formula	system	functional	remark	result
α-cristobalite SiO2(101) with 4.9 single silanols per nm²	surface O atom (bonded to Si, and to Si of the adsorbate; 0.1 Å above the adsorbate-free surface's top heavy atom) beside the adsorbed product of the step O-SiMe2(NMe2)* + H → O-SiMe(NMe2)* + CH4 (earlier: SiMe2(NMe2)2 binds at O-H and loses NMe2 as HNMe2), coverage 0.61 per nm²	r²SCAN ΔSCF on r²SCAN+rVV10 geometries	its lab check passed, but had no case like this; the product may have lower forms	O 1s XPS peak position on a binding-energy scale zeroed at the adsorbate-free surface's vacuum level and calibrated with one measured line 537.67 eV; ΔBE(O 1s) vs. the substrate peak -0.30 eV; O 1s CLS in the initial-state approximation, relative to the substrate peak -0.11 eV; final-state contribution to the O 1s core-level shift relative to the substrate peak -0.19 eV
La-doped monoclinic Hf0.5Zr0.5O2 (P21/c) with La on 6.25% of cation sites and charge-compensating vacancies on 1.56% of O sites	coherent with the (111) plane of the polar phase at +1% biaxial strain, in its own most stable orientation, one SQS supercell (Hf15Zr15La2O63)	r²SCAN+rVV10	not checked against measurements	ΔE relative to the polar Pca2_1 film 31.3 meV per formula unit
NbCl5 adsorbed on bare anatase TiO2(101)	coverage 0.86 per nm², reacted: split into NbCl4 (on O and Ti) and Cl (on Ti), 1 Nb-Cl bond opened	RPBE-D3//r²SCAN+rVV10	not checked against measurements; other products may be lower	reactive adsorption energy E_ads vs. gas-phase adsorbate (more negative = stronger binding) -1.79 eV
Mo(CH2CHCH2)Cp(CO)2 adsorbed on Mo(110) precovered with 11.4 H per nm²	1.75 nm² cell	RPBE//rev-vdW-DF2	the same calculation in rev-vdW-DF2 missed its lab check on clean surfaces; an adsorbed state may be short-lived; it may split as it lands	shift in adsorption energy vs. the clean surface (positive if weaker) 2.01 eV